Crystal, Symmetry, Theory, Remark, Result
Pt2RhTi, P4/mmm, DFT (r2SCAN), -, unscreened Drude ħω_p 4.59 eV; lowest principal unscreened plasma frequency 4.47 eV; solar absorptivity of the opaque material 38 %; fraction of daylight transmitted by a 10-nm-thick film 8 %; hyperbolic window width 0.00 eV; ⟨ε2^inter⟩ (800–2500 nm) 31
Cl6CoRbSc, C2, r2SCAN+U+rVV10 shifted to the HSE06 gap, -, "refractive index nc at 589 nm 1.72; n(589 nm) nearly ⊥ bc 1.75; n (λ = 589 nm, E at 3° to b) 1.75"
GaNi3V2, Cmmm, DFT (r2SCAN), -, L* value 79; CIE 1976 a* coordinate -1; CIELAB b* 0.00; CIELAB chroma C* 1
Co2FO3, Cmce, r2SCAN+U, -, shear modulus of elasticity 92.2 GPa; Young's modulus E 239 GPa; Poisson's ratio ν 0.29; D_calc 5.24 g/cm³; bulk modulus 191 GPa; universal elastic anisotropy (AU) 0.81
Ca3YNi8, R3m, DFT (r2SCAN), -, shortest Ni–Ni bond length 2.50 angstrom; nearest-neighbour Ca–Ni distance 2.91 angstrom; nearest-neighbour Y–Ni distance 2.93 angstrom
Al5Cu6Mg2, Pm-3, DFT (r2SCAN), -, C_abs/V of a small sphere in water (400–700 nm) 9.6 μm²/μm³; C_abs/V of a small sphere in water (700–1350 nm) 4.2 μm²/μm³
K2PmS4Y, P2/m, hybrid DFT (HSE06), 4f levels left out, computed smallest direct gap 3.18 eV
F8K3Re, P6_3mc, DFT (r2SCAN), -, electron density-of-states effective mass 38 mₑ; effective density of states in the conduction band at room temperature 5.8e+21 cm^-3; gap to the next-higher conduction band in the same spin channel 0.00 eV; mdh* 35 mₑ; effective density of states at the valence band edge at room temperature 5.1e+21 cm^-3; energy offset ΔE to the next same-spin valence band 0.00 eV
AgSb2Sr2, C2/m, r2SCAN+rVV10, -, "free-carrier plasma frequency 0.62 eV; RMS Fermi velocity 3.19 ×10⁵ m/s; interconnect figure of merit ρλ 474 ×10⁻¹⁶ Ω m²; lowest free-carrier plasma energy 0.37 eV; ωp,max 0.80 eV; resistivity scaling figure of merit ρλ for the best axis 344 ×10⁻¹⁶ Ω m²"
Rh2SnU2, P4/mbm, DFT (r2SCAN), -, average net Bader charge per U atom 1.39 e; average net Bader charge per Rh atom -1.20 e; average net Bader charge per Sn atom -0.37 e
Cl2Mn2O5Sr3, I4/mmm, r2SCAN+U, -, reflection dip wavelength λ_dip 400 nm; reflectance R(λ_dip) 5 %
Li4P4Sr3, Immm, DFT (r2SCAN), -, E_f -1.09 eV per atom